With PBEsol, we obtain for Li2Ba2BiSb (space group Imma) (-1% biaxial strain in the (001) plane) (remark: doubtful: the gap is so narrow that the bands may be crossed or inverted) a calculated band gap of 0.06 eV.